| formula | case | functional | remark | result |
|---|---|---|---|---|
| bare Cu(111) | reaction HfCp2Cl2 → Hf(C5H5)2Cl* + Cl* (HfCp2Cl2 = dichlorobis(cyclopentadienyl)hafnium), 0.88 nm² cell | rev-vdW-DF2//r2SCAN+rVV10 | r2SCAN+rVV10 missed its lab check on barriers | activation barrier (from the adsorbed state) 0.53 eV; transition-state energy (relative to the separated reactants) -0.22 eV |
| Si(111):H with one H per top Si | etch step (*Si)SiCl3 + HCl(g) → *SiH + SiCl4(g) (HCl breaking the last Si-Si back bond; once the site has reacted with 2 HCl), cell area 1.15 nm² | ωB97M-V//r2SCAN+rVV10 | r2SCAN+rVV10 missed its lab check on barriers; a higher saddle may lie on the way; other bonds change too | activation barrier (from the adsorbed state) 1.89 eV; transition-state energy (relative to the separated reactants) 1.71 eV; reverse barrier (from the adsorbed products) 2.58 eV; overall barrier (largest rise from any state to a later one, desorption included) 1.89 eV |